SevenNet-l3i5 (machine-learned potential) gives Pd2CuSn in P4/mmm (at 2 GPa) a V/N of 16 Å3/atom.